Computed values

r2SCAN run on HfTaNbC2 (#44) (remark: without LO-TO splitting) finished: top optical phonon = 644 cm⁻¹
PBEsol run on Hf2Pt2GeSn (#160) finished: lowest optical phonon at the zone centre (negative if imaginary) = 74.73 cm⁻¹, mean electronic relative permittivity = 16.70, long-wavelength refractive index (mean over directions) = 4.087
r2SCAN run on TlCu2NbS4 (#40) finished: energy of formation = -0.8 eV per atom
PBEsol run on Mg3NiO4 (Pm-3m), -1.5% uniaxial strain along [110] finished: net moment = 0.0 μB per atom
HLE16 run on LiAg2BiCl6 (#146) finished: theoretical smallest direct gap = 4.385 eV
HSE06 run on Sr2CN2O (#166) finished: theoretical smallest direct gap = 5.086 eV
HISS run on BaSnAs (#11) finished: theoretical band gap = 0.0 eV
HISS run on MgLaZn2Ga (I-4m2) finished: theoretical band gap = 0.0 eV